Calculated properties

formula	symmetry	system	method	result
YAG (Y3Al5O12)	Ia-3d	P on O's site	HSE06	d_min(P–O), q = +7 1.52 Å; off-centre displacement of the P atom at charge +7 1.53 Å
rhombohedral LAO	-	phosphorus substituting for lanthanum	r2SCAN	d_min(P–O), q = +2 1.50 Å; off-centre displacement of the P atom at charge +2 1.03 Å; d_min(P–O), q = 0 1.68 Å; off-centre displacement of the P atom at charge 0 0.90 Å